Simulation summary

- unsupported (001) nanosheet comprising 8 cationic layers of t-Hf0.5Zr0.5O2 (P42/nmc), indexed on a 3.6 × 3.6 × 5.2 Å cell, Hf and Zr in alternate planes, with 2 H2O taken up on each face per 26 Å² cell: r2SCAN+rVV10 (remark: not checked against measurements; it may have no barrier to the lower form; sensitive to the arrangement of H; only metastable) effective coordination number (ECN) in cation layer 7, counting from the face with higher E_vac 6.7, effective coordination number (ECN) in cation layer 8, counting from the face with higher E_vac 6.5